Simulation summary

[r²SCAN+rVV10] Ge(111), with one H on each top Ge atom, etch step (*Ge)SiI3 + H(g) → *Ge• + SiHI3(g) (H• breaking the last Si-Ge back bond, from the Si side), 1.25 nm² cell (remark: its k-points omit Γ, so the gap may be too wide): bottom of the slab's unoccupied states relative to vacuum at the end of the step, with any evolved gas removed = -4.14 eV
[HSE06-D3(BJ)//r²SCAN+rVV10] β-Si3N4(0001) with 6.0 Cl and 6.0 NH per nm², etch step (*N)SiCl3 + Cl2(g) → *NCl + SiCl4(g) (Cl2 breaking the last Si-N back bond; once the site has reacted with 2 HCl), 1.50 nm² cell (remark: includes the strain of a crowded layer; one edge is a state of the slab's back): bottom of the slab's unoccupied states relative to vacuum at the end of the step, with any evolved gas removed = -2.10 eV
[r²SCAN+rVV10] amorphous SiO2 surface with 4.1 fluorine atoms per square nanometer, etch step (*O)SiF3 + HCl(g) → *OH + SiClF3(g) (HCl breaking the last Si-O back bond; once the site has reacted with 2 HF), at the Si that starts bonded to F at 1.56, F at 1.57, F at 1.57 and O at 1.60 Å, whose 1.60 Å bond breaks, 1.45 nm² cell (remark: one edge is a state of the slab's back; one patch of a glass that a learned potential made; one site of one small amorphous model; the surface is metastable, as it has a lower form): bottom of the slab's unoccupied states relative to vacuum at the end of the step, with any evolved gas removed = -1.99 eV
[HSE06-D3(BJ)//r²SCAN+rVV10] hydroxylated Al2O3(0001) of the α phase, with 15.3 bridging OH groups per nm², reaction O-H* + O-In(OH)2* → (O)2In(OH)* + H2O (condensation; following O-H* + InMe3 → O-InMe2* + CH4 and then O-InMe2* + H2O → O-InMe(OH)* + CH4 and then O-InMe(OH)* + H2O → O-In(OH)2* + CH4; the grafted In is bonded to one O and two OH of the surface), 1.37 nm² cell: position of the reacted slab's lowest empty electronic state relative to E_vac after release of any product gas = -1.63 eV